{"formula": "CdMn(CO3)2", "sg": "R-3, No. 148", "xc": "HSE", "calculated band gap [eV]": 4.5}